Computed values

At the r²SCAN+rVV10 on rescaled r²SCAN geometries level, one F atom captured by the N monovacancy in TiTaN2 (space group No. 141) (F next to 3 Ta, 3 Ti and 12 N, vacancy formation included, F from F2 gas, removed N referenced to the pure element) (remark: not checked against measurements; the real crystal is probably full of vacancies, unlike this ideal one) shows a solution energy without ZPE correction of -0.24 eV and a ΔE_sol (with r2SCAN ZPE correction) of -0.24 eV. At the PBEsol ΔSCF on HSE06 geometries level, a Zn atom (bonded to 3 O at 1.86 to 1.93 Å; 2.6 Å from the defect's centre; 1.1 Å into the amorphous InGaZn4O7 from the interface) at an O vacancy (charge +2; 2.2 Å into the amorphous InGaZn4O7 from the interface) in a stack of amorphous Al2O3 film on amorphous InGaZn4O7 (remark: atoms' shifts narrowly missed their lab check; one small model of the interface) shows a Zn 2p BE shift (reference: mean peak position inside the amorphous InGaZn4O7, defect absent) of 1.47 eV, an initial-state Zn 2p CLS vs. the mean line of the defect-free a-InGaZn4O7 interior of 1.51 eV and a Zn 2p final-state shift, referenced to the mean peak position in the interior of the pristine amorphous InGaZn4O7 of -0.04 eV. At the PBEsol on r²SCAN geometries level, Rh migration by the interstitial mechanism in Mo2C (space group Pbcn) (axes a < c < b) (remark: not checked against measurements) shows an Em along [001] of 1.09 eV, a migration barrier in all three dimensions of 1.68 eV and a highest saddle-point energy along the Rh diffusion path relative to bulk Rh of 6.09 eV. At the r²SCAN+rVV10 level, interstitial manganese within the layer of free-standing single-layer 2H-MoTe2 (remark: such values missed their lab check) shows a (−/2−) defect level above the top of the valence band of 1.86 eV, a (−/2−) defect level below the bottom of the conduction band of -0.69 eV and a CTL (-1/-2) w.r.t. vacuum of -3.21 eV. According to one-shot HSE06 on r²SCAN+rVV10 orbitals and geometries, a free-standing GeO2(101) thin film (rutile, P42/mnm, 6 cation layers) (each face: 2 O sites substituted by 2 F per site, 2×1 cell, 46 Å²) (remark: not checked against measurements; the k-mesh can miss a band edge) has an IP (average of both sides) of 9.80 eV, an electron affinity averaged over both surfaces of 6.45 eV and a calculated bandgap energy (counting any surface states) of 3.4 eV. At the r²SCAN with a full core hole level, an O atom (neighbours Ga at 1.87 Å (which has 3 O), Ga at 1.88 Å (5 O), Ga at 1.98 Å (5 O); 3.06 Å from the defect) at an O vacancy (charge 0; the missing O was bonded to 3 Ga; nearest metals Ga at 1.4 Å, Ga at 1.6 Å, Ga at 2.0 Å, Zn at 3.4 Å and Ga at 3.5 Å) in a-GaZnO (Ga:Zn = 2:1) (1 eV smearing, energy calibration from the experimental ZnO peak position) (remark: such values missed their lab check; a learned potential made the glass) shows an energy of the 5th of 5 peaks in the oxygen K-edge X-ray absorption spectrum of 546.5 eV. At the ωB97M-V//ωB97X-D3(BJ) level, the reactant complex of the gas-phase abstraction Al(CH3CH(CH3)O)(CH3)2 + Cl → Al(CH3CH(CH3)O)(CH2)(CH3) + HCl (S = 1/2) (remark: not checked against measurements) shows a relative enthalpy at 298 K (vs. separated reactants) of -188.3 kJ mol⁻¹. According to DFT (PBEsol), the band of the symmetric N-C stretch of CH3 bonded to N (2 modes per cell) at the reacting site after the step O-H* + HfCp(NMe2)3 → O-Hf(C5H5)(NMe2)2* + HNMe2 on α-cristobalite SiO2(101) slab bearing 4.9 single silanols (≡Si-OH) per square nanometer of surface (in-plane cell area of 1.6 nm²) (remark: not checked against measurements; the product may have lower forms) has an infrared band strength per cell for out-of-plane polarisation of 37 km/mol. According to r²SCAN+rVV10, the reaction SiH3* + H* → SiH4(g) (recombinative desorption) at an adatom and the nearest rest atom (N-SiH3 and Al-H) on N-adatom-decorated AlN(0001)-(2×2) covered with H apart from the reacting site (A = 1.00 nm² per surface cell) has a R(Si-H) in the transition-state geometry, new bond of 1.54 Å, a TS bond length of the N–Si bond that is cleaved of 2.68 Å, a TS bond length of the Al–H bond that is cleaved of 2.04 Å and a lower bound on the size of the imaginary frequency along the reaction coordinate at the TS of 97 cm⁻¹. At the r2SCAN meta-GGA level, Co at the coincidence interface of Ir(111) with Ti(0001) (most stable interstitial site, one solute atom per 1.02 nm², matched at 16:13 surface cells, rotated by 13.9°, Ti strained by 2.7% and 2.7%) (remark: not checked against measurements; an idealized interface, with no sites tried inside the Ti; the interface's composition is only metastable; a lower structure may exist) shows a segregation energy relative to a substitutional site in bulk Ir (negative = favorable segregation) of 0.31 eV. At the HSE06 on r²SCAN geometries level, an H atom (neighbours Ga at 1.58 Å (which has 2 O); nearest O at 2.26 and 2.66 Å) at an O vacancy with one H 2.1 Å away (charge 0; as H on metal; the missing O was bonded to 2 Ga; the metals nearest to the vacant site are Ga at 1.2 Å, Ga at 2.2 Å, Ga at 3.2 Å, Ga at 3.5 Å and Ga at 3.5 Å) in amorphous form of Ga2O3 (remark: not checked against measurements; a learned potential made the glass; this form is never the stable one in HSE06) shows an A_iso(¹H) of 284 MHz, a principal value of A(¹H) with the smallest magnitude of 280 MHz, a principal hyperfine parameter Aii of ¹H (second largest in magnitude) of 285 MHz and a ¹H hyperfine coupling tensor principal component (largest in magnitude) of 287 MHz. According to optB88-vdW on rev-vdW-DF2 geometries, an ordered monolayer of the phosphonic acid C4H11O3P (R-PO(OH)2 → RPO3H* + H*, R = butyl, H* on a surface anion) on bare tetragonal SrTiO3(001), TiO2-ended (3.3 molecules per nm², 1 per cell) (remark: not checked against measurements) has an energy of reaction per attached molecule starting from the unfunctionalised substrate and the gas (negative if downhill) of -3.67 eV. At the r²SCAN on HSE06 geometries level, a substitutional Na impurity at the Al site (Na_Al) in alpha-aluminium oxide (space group No. 167) (charge 0, spin 1, about C1 symmetry, nucleus: O with 4 Al at 1.87 to 2.04 Å, 2.17 Å from the atom with the most spin) shows a ¹⁷O CQ of -4.99 MHz and a ∫(ρ↑ − ρ↓) dV over the atom's Voronoi cell of 0.288 electrons. According to RPBE-D3//r²SCAN+rVV10, RuCp2 adsorbed on GaN(0001), with H on three in four of the top Ga atoms (coverage 0.95 per nm², intact) (remark: not checked against measurements; the slab has an unscreened polarization field; a bond of the surface opens) has an adsorption energy (negative if bound) of -0.70 eV. At the r²SCAN+rVV10//rev-vdW-DF2 level, the reaction Ir(MeCp)(chd)* → Ir(cyclo[C(CH2)CHCHCHCH])(chd)* + H* on Ir(100) (chd: 1,3-cyclohexadiene) (remark: this method puts whole depositions too far uphill; an adsorbate's ring lies on the surface, and has nearly left its metal) shows a ΔE of reaction with adsorbates at infinite separation of -1.63 eV. According to DFT-LDA, zinc blende ZnO with Ce on 4.17% of the cation sites and compensating vacancies on 4.17% of the cation sites (stress-free, one quasi-random Zn44Ce2O48 cell) (remark: not checked against measurements) has an energy relative to the wurtzite phase of 15.8 meV per formula unit. At the optB88-vdW//rev-vdW-DF2 level, the reaction Al(C2H5)3Cl* → Al(C2H5)3* + Cl* on Al-terminated NiAl(100) (remark: the same calculation in rev-vdW-DF2 missed its lab check) shows an activation barrier relative to the adsorbed reactant of 0.64 eV. According to ωB97M-V//ωB97X-D3(BJ), the reactant complex of the gas-phase protolysis Hf(N(CH3)2)4 + (CH3)3CNH2 → Hf((CH3)3CNH)(N(CH3)2)3 + HN(CH3)2 (total electron spin 0) (remark: not checked against measurements) has a relative enthalpy at 298 K (vs. separated reactants) of -58.5 kJ mol⁻¹. At the G0W0@ωB97X-D3(BJ)//ωB97X-D3(BJ) level, gaseous SiMe2Br (name: bromodimethylsilicon) (remark: not checked against measurements) shows an EB of occupied level 7 (numbered from the HOMO, degenerate levels grouped) of 12.1 eV, an EB of occupied level 8 (numbered from the HOMO, degenerate levels grouped) of 14.4 eV, an EB of occupied level 9 (numbered from the HOMO, degenerate levels grouped) of 14.9 eV, an EB of occupied level 10 (numbered from the HOMO, degenerate levels grouped) of 15.7 eV, an EB of occupied level 11 (numbered from the HOMO, degenerate levels grouped) of 16.3 eV and an EB of occupied level 12 (numbered from the HOMO, degenerate levels grouped) of 22.6 eV. At the r2SCAN meta-GGA level, a substitutional Re impurity at the Ca site (Re_Ca) in cubic calcium difluoride shows a r_min(Re–F), charge state q = -2 of 2.00 Å, an off-center displacement of Re (charge state -2) of 1.02 Å, a r_min(Re–F), charge state q = -3 of 2.40 Å, an off-center displacement of Re (charge state -3) of 0.93 Å, a r_min(Re–F), charge state q = -4 of 2.76 Å and an off-center displacement of Re (charge state -4) of 0.93 Å. According to r2SCAN meta-GGA, HfO2 in the tetragonal P42/nmc phase with 3.12% barium and 3.12% molybdenum substitution on the cation sublattice (zero stress, one Hf30BaMoO64 special quasirandom structure (SQS)) (remark: the same calculation in r2SCAN+rVV10 missed its lab check) has a relative energy (polar Pca2_1 phase = 0) of 35.8 meV per formula unit. At the ωB97M-V/SMD//B3LYP-D4 level, the oxidation of the Ge–Si linkage in the SiGe model compound GeH(SiH3)2–SiH3 with AcOOH in H2O (3 addl. explicit H2O, 1 M etchant, alt. path (not lowest found), stepwise oxidation) (remark: this method missed its lab check; rough, as a constrained structure stands in for a saddle; ωB97M-V's barriers for Ge and SiGe are far above those from measured etch rates) shows a maximum Gibbs energy rise from the reactants or any minimum to a later transition state at 25 °C of 107.8 kJ mol⁻¹. At the r²SCAN ΔSCF on r²SCAN+rVV10 geometries level, a surface Hf atom (bonded to 7 O, and to Cl of the adsorbate; 3.3 Å below the adsorbate-free surface's top heavy atom) beside intact adsorbed SiMeCl3 on amorphous HfO2 bearing 6.7 OH groups per square nanometer (surface coverage 0.84 nm⁻²) (remark: its lab check passed, but had no case like this; one small patch, and a learned potential made the glass; its calibration, in a metal, may not carry over; at best metastable, as a reacted form is lower; a bond of the surface opens; less sure for a transition metal in a compound) shows a Hf 4f7/2 core-level binding energy (CLBE, from the surface's pre-adsorption vacuum level, aligned to one measured peak) of 20.96 eV. At the ωB97M-V//ωB97X-D3(BJ) level, gaseous W(CO)4(PMe3) (name: tetracarbonyl(trimethylphosphine)tungsten) shows a C-centred 2p character of the orbital holding the additional electron in the structurally relaxed anion of 41 %, a W-centred 5d character of the orbital holding the additional electron in the structurally relaxed anion of 22 %, an O-centred 2p character of the orbital holding the additional electron in the structurally relaxed anion of 17 %, a W-centred 6s character of the orbital holding the additional electron in the structurally relaxed anion of 4 %, a C-centred 2s character of the orbital holding the additional electron in the structurally relaxed anion of 4 % and a contribution from outside the free atoms' occupied shells to the extra electron's orbital in the optimised anion of 9 %. According to RPBE//rev-vdW-DF2, the surface reaction H2O(ads) + Cl(ads) → HCl(ads) + OH(ads) on Al/Ru-terminated RuAl(110) (remark: not checked against measurements) has a ΔE of reaction with adsorbates at infinite separation of 0.84 eV. At the r²SCAN+rVV10 level, Zn_1 on clean InP(110) (remark: this method missed its lab check on metal adatoms; the adatom is metastable, as it's lower once it enters or rearranges the surface) shows an energy change on adsorbing an isolated atom on the surface (negative if bound) of -1.105 eV. At the LAK ΔSCF on r²SCAN geometries level, a Ga atom (neighbours O at 1.82, 1.86, 1.88 and 1.91 Å; nearest metal Zn at 2.98 Å; 2.56 Å from the defect) at interstitial H (charge +1; as a hydroxyl; nearest metals Ga at 2.4 Å, Ga at 2.5 Å, Ga at 2.6 Å, In at 2.8 Å and Zn at 2.8 Å) in amorphous In-Ga-Zn oxide (In:Ga:Zn = 2:3:1) (remark: not checked against measurements; a learned potential made the glass; without the cell's charged background, about 0.2 eV higher per unit of positive charge) shows a gallium 2p core-level binding energy minus its mean value in the film without defects of 0.21 eV. According to PBEsol on HSE06 geometries, Cl on C's site next to Ti on Si's site in 4H-SiC (space group P63mc) (4H polytype, charge 0, spin 1/2, on the quasi-cubic site of C and the quasi-cubic site of Si, about Cs symmetry, nucleus: C with 4 Si at 1.87 to 1.89 Å, 4.05 Å from the atom with the most spin, mean of 2 alike) (remark: the ground state is unsure) has an isotropic ¹³C hyperfine coupling constant of 21.1 MHz, a dipolar part of the ¹³C hyperfine interaction, (A∥ − A_iso)/2 of 1.03 MHz and a ∫(ρ↑ − ρ↓) dV over the atom's Voronoi cell of 0.012 electrons. According to optB88-vdW//rev-vdW-DF2, HF adsorbed on Si-terminated Mo3Si(110) precovered with 17.7 F per nm² (1.35 nm² cell) (remark: the same calculation in rev-vdW-DF2 missed its lab check on clean surfaces; the surface itself rearranges) has an adsorption energy E_ads (negative = bound) of -0.21 eV and an adsorption energy penalty vs. the clean surface (positive = weaker binding) of 0.04 eV. According to DD-r²SCAN, F on O's site next to La on Hf's site in HfSiO4 (space group I41/amd) (in its lowest form at each charge) (remark: the supercell may bias an open shell's anisotropy; not checked against measurements) has a linear strain dependence of the formation energy under in-plane biaxial tension on (001), defect charge +1, Fermi level pinned at the valence band edge of -312 meV/%, a rate of change of the formation energy with uniaxial-stress tensile strain along [100], q = +1, Fermi energy at the valence band edge, lowest value over orientations of -169 meV/% and a strain coefficient of the formation energy (tension positive) for uniaxial loading along [100] with free lateral relaxation, most positive over orientations, charge +1, Fermi level at EV of -127 meV/%. According to optB88-vdW//rev-vdW-DF2, cyclo[CH(CH2CH3)CH2CH2CH2CH2]* -> cyclo[C(CH2CH3)CH2CH2CH2CH2]* + H* on Al-terminated Ni2Al3(10-11) (remark: not checked against measurements) has a ΔE of reaction with adsorbates at infinite separation of -0.27 eV. At the PBEsol on r²SCAN+rVV10 geometries level, a shorted capacitor of tetragonal (P4mm) PbZr0.5Ti0.5O3 (001) between Co-ended CoAl(001) electrodes (16 cation planes thick, ending in (Zr,Ti)O2 below and PbO above, ordered alloy, CsCl-type CoAl strained to fit the film, abrupt single-domain model, polarized toward the top interface) (remark: not checked against measurements; sensitive to spin) shows an out-of-plane internal field E_int in the film (positive if parallel to the polarization) of -2.6 MV/cm.